Computed values

[LDA+U, by the generalised Bloch theorem] orthorhombic Fe3GaO4F4 (Pmc2_1): energy lowering from the most stable collinear to a spiral spin structure, calculated with generalised Bloch boundary conditions = 10.0 meV per magnetic atom, spin-spiral period from the generalized Bloch theorem = 11 Å
[LDA, by the generalised Bloch theorem] orthorhombic MnCo (Imma): energy lowering from the most stable collinear to a spiral spin structure, calculated with generalised Bloch boundary conditions = 8.6 meV per magnetic atom, spin-spiral period from the generalized Bloch theorem = 15 Å
[LDA+U, by the generalised Bloch theorem] Sr4Ru2WO12 (R-3): energy lowering from the most stable collinear to a spiral spin structure, calculated with generalised Bloch boundary conditions = 2.3 meV per magnetic atom, spin-spiral period from the generalized Bloch theorem = 16 Å